crystal	system	functional	remark	result
interstitial H near the HfSiO$_{4}$/Si(001) interface	lower Si(001)/a-HfSiO$_{4}$ interface 2, 0.2 Å into the HfSiO$_{4}$, coordinated to 1 O at q = +1, to 1 Si at q = -1	DFT-HSE06	one site in one model; its depth differs with its charge; this method missed its lab check; includes rebonding	unrelaxed charge transition level (0 → +1, initial-state geometry) with respect to the valence band top of Si -0.12 eV; lattice relaxation energy following the vertical 0 → +1 transition 0.77 eV; ΔQ (+1/0) 9.1 amu^½ Å
interstitial H near the interface of nitrided SiO2 on Si(110)	0.5 Å into the amorphous SiO2 from interface 1, bonded to 1 N at charge +1, bonded to 1 Si at charge -1	DFT-HSE06	one site in one model; a metastable level; the H stays a proton, with its electrons on the stack's own atoms; this method missed its lab check; includes rebonding	unrelaxed charge transition level (-1 → 0, initial-state geometry) with respect to the valence band top of Si 0.52 eV; lattice relaxation energy following the vertical -1 → 0 transition 0.49 eV; ΔQ (0/-1) 6.8 amu^½ Å